[PBEsol] TiNb2Ga3 in Cmmm: θD from the mean sound velocity = 353.5 K
[PBEsol] RuPd4IrSi3 in Amm2: θD from the mean sound velocity = 334.6 K
[MACE-MPA-0 (machine-learned potential)] LuSbO3 in R3m: θD from the mean sound velocity = 290.9 K
[WC] Rb2AgAuH6 in I4/mmm: θD from the mean sound velocity = 198.7 K